DFT results

Formula	Space group	System	Method	Distance from B to O (the 5th nearest O among the neighbors of B and of its starting site) [Å]	Stretching force constant between B and O (the 5th nearest O among the neighbors of B and of its starting site) [eV/Å²]	Distance from B to O (the 6th nearest O among the neighbors of B and of its starting site) [Å]	Stretching force constant between B and O (the 6th nearest O among the neighbors of B and of its starting site) [eV/Å²]
rhombohedral Ga1 In1 O4 Zn1	R3m	boron substituting for indium, ordered model, charge +3, 1 unpaired electron, B relaxed off the site	PBEsol	2.47	2.8	3.01	0.1